Calculated properties

NiPd3Cu2Sn2 (No. 47); DFT-r2SCAN; ρ 10.41 g cm⁻³; avg. NN distance r_NN 2.697 angstrom; lattice parameter a 3.945 angstrom; unit-cell parameter b 7.744 angstrom; c 7.754 angstrom; average distance between Pd and its 12 nearest neighbours 2.766 angstrom
VSn2TaTe2Se6 (No. 6); r2SCAN+D3(BJ); ρ 6.341 g cm⁻³; avg. NN distance r_NN 2.625 angstrom; lattice parameter a 6.889 angstrom; unit-cell parameter b 3.615 angstrom; c 12.62 angstrom; conventional-cell β 93.15 degrees
Co3NiB4 (No. 8); DFT-r2SCAN; ρ 7.519 g cm⁻³; avg. NN distance r_NN 1.935 angstrom; lattice parameter a 5.747 angstrom; unit-cell parameter b 5.978 angstrom; c 3.861 angstrom; conventional-cell β 111.9 degrees
Na2Li2TaNb3Te8 (Cm); DFT-r2SCAN; ρ 6.634 g cm⁻³; avg. NN distance r_NN 2.865 angstrom; lattice parameter a 31.49 angstrom; unit-cell parameter b 3.802 angstrom; c 6.586 angstrom; conventional-cell β 102.1 degrees
Ca5In (P-1); DFT-r2SCAN; ρ 2.327 g cm⁻³; avg. NN distance r_NN 3.417 angstrom; average distance between In and its 8 nearest neighbours 3.389 angstrom
Pt6CuAgZn (No. 42); DFT-r2SCAN; ρ 17.49 g cm⁻³; avg. NN distance r_NN 2.706 angstrom; lattice parameter a 3.887 angstrom; unit-cell parameter b 11.71 angstrom; c 11.74 angstrom; average distance between Cu and its 12 nearest neighbours 2.730 angstrom
Nb2W4PtAl (No. 6); DFT-r2SCAN; ρ 14.74 g cm⁻³; avg. NN distance r_NN 2.577 angstrom; lattice parameter a 5.043 angstrom; unit-cell parameter b 5.062 angstrom; c 5.046 angstrom; conventional-cell β 90.44 degrees
In3AlSb3As (No. 6); DFT-r2SCAN; ρ 5.265 g cm⁻³; avg. NN distance r_NN 2.675 angstrom; lattice parameter a 7.739 angstrom; unit-cell parameter b 4.506 angstrom; c 7.781 angstrom; conventional-cell β 109.4 degrees